First-principles data

HSE06 run on orthorhombic Ag₂GaSnSr (space group Imm2, No. 44) finished: density of states N(E) averaged over approximately E_F ± 0.2 eV = 0.427 states/eV per atom
r²SCAN run on tetragonal HfSc₂Zn (space group P4/mmm, No. 123) finished: density of states N(E) averaged over approximately E_F ± 0.2 eV = 0.914 states/eV per atom, mean Fermi speed = 2.548 10⁵ m/s, Drude plasma energy ħω_p averaged over directions = 2.945 eV, free-carrier plasma energy in the ab plane = 3.372 eV, unscreened plasma frequency along c = 1.812 eV, direction-averaged resistivity scaling figure of merit (ρ_0λ) = 15.95 10⁻¹⁶ Ω m²
PET-OMat-S+D3(BJ) (machine-learned potential) run on CdZn3O4 (space group P-4m2) finished: V/N = 13.1 Å³ per atom
r²SCAN+D3(BJ) run on trigonal Hf₃PtSe₈ (space group P3̄m1, No. 164), +0.8% biaxial strain parallel to (0001) (remark: without LO-TO splitting) finished: highest-frequency Γ mode without LO–TO splitting = 232 cm-1
HSE06 run on tetragonal AgVZr (space group P4/nmm, No. 129) finished: formation energy per atom = 0.01 eV atom⁻¹
r²SCAN run on wurtzite-kesterite Ag₂S₄SnZn finished: crystallographic density D_x = 4.759 g/cm³, mean nearest-neighbour (NN) spacing = 2.396 Å, a-axis length = 6.614 Å, b-axis length = 6.834 Å, cell parameter along the c axis = 10.49 Å, lattice parameter β (conventional cell) = 129.0 degrees [experiment: Ag2S4SnZn (pirquitasite, I-4): density 4.822 g/cm³ (calculated from X-ray cell, X-ray diffraction)]
r²SCAN run on trigonal AlGa₅N₄Sb₂ (space group P3m1, No. 156) finished: formation energy per atom = -0.36 eV atom⁻¹
MS-PBEl run on tetragonal K₂Na₂SeTe (space group P4mm, No. 99) finished: theoretical energy band gap = 2.53 eV
PET-OMat-S (machine-learned potential) run on orthorhombic CoHf₂N (space group Cmcm, No. 63) finished: V/N = 14.0 Å³ per atom
r²SCAN run on tetragonal AuCu₃Zn₄ (space group P4/mmm, No. 123) finished: V/N = 13.3 Å³ per atom
GGA-PBEsol run on InGaAl3Sb5 (space group R3m) finished: formation energy per atom = -0.10 eV atom⁻¹
M06 run on rhombohedral CdGeIn₂O₆ (space group R3̄, No. 148), using the CdIn₂SnO₆ cell parameters finished: theoretical lowest direct bandgap = 2.505 eV